Computed values

Ga₆AlP₃As₄ (Cm), Ti substituting for Ga (site 3 of 6), 1 in 18 by AM05 (remark: doubtful) -> calculated widest gap near the Fermi level 0.645 eV, calculated gap between filled and empty levels 0.000 eV
Mo5Ge3C (P63/mcm), Pb substituting for Mo (8-fold site), 1 in 20 by r2SCAN -> density of states within about 0.4 eV of the Fermi level 0.688 states/eV per atom
La₂NbO₅ (I4/m), Fe substituting for Nb, 1 in 4 by r2SCAN -> net spin moment of the cell 3 μB, largest spin moment on one atom 2.467 μB
NbCo₄Ag (F-43m) by HSE06 (remark: doubtful: the run may have ended in a false, metastable or unconverged electronic or spin state) -> density of states within about 0.4 eV of the Fermi level 0.565 states/eV per atom, spin polarisation near the Fermi level -46.22 %, largest spin moment on one atom 2.006 μB
alpha-SnO (P4/nmm), sheet, 2 layers by LDA -> ionization energy 4.77 eV; vs lab value: SnO (P4/nmm): ionisation energy = 4.65 eV (film, p-type, measured in air, photoelectron spectroscopy in air)
scandium(III) selenide (P-31c) by OFR2 -> calculated widest gap near the Fermi level 1.125 eV, calculated gap between filled and empty levels 1.125 eV; vs lab value: Sc2Se3 (Fddd): band gap = 2.13 eV
YbHg₃ (0001) surface (P6₃/mmc), 9.9 Å film by mBEEF (remark: 4f levels left out) -> calculated band gap 0.00 eV
HfCo₄Ge₆ (100) surface (I-42m), 9.2 Å film by r2SCAN -> density of states within about 0.2 eV of the Fermi level 0.609 states/eV per atom